Zn3V2O8 (R-3m, rhombohedral), biaxial ε∥ = +1%, (0001) plane / hybrid DFT (HSE06) / strain along the (0001) plane normal: -0.778 %
Sr3As2 (Immm, orthorhombic) / PET-OMat-S (machine-learned potential) / Debye temperature (elastic): 167.0 K
FeRh4ZnPb2 (P4/mmm) / MACE-MPA-0 (machine-learned potential) / shear modulus (VRH average): 34.17 GPa / Hill-averaged Young's modulus: 95.30 GPa / elastic stiffness coefficient c11: 196.3 GPa / elastic stiffness coefficient c12: 104.8 GPa / elastic stiffness coefficient c13: 146.7 GPa / elastic stiffness coefficient c33: 168.2 GPa
Ga2TeS (P4/mmm, tetragonal) / MACE-MPA-0 (machine-learned potential) / E_f: -0.26 eV atom⁻¹